protolytic ligand substitution of ScBr₃(g) with (CH₃)₃CNH₂(g) that produces Sc((CH₃)₃CNH)Br₂(g) and releases HBr(g); CCSD(T)//ωB97X-D3(BJ) (remark: the same calculation in ωB97M-V missed its lab check on transition metals' reaction enthalpies); ΔrH(298 K) 72.5 kJ/mol
Ru(CO)₄ + H₂S → RuH(SH)(CO)₄ (gas phase, oxidative addition); PBE0-D3(BJ)//ωB97X-D3(BJ) (remark: the same calculation in ωB97M-V missed its lab check on transition metals' reaction enthalpies); ΔrH(298 K) -112.3 kJ/mol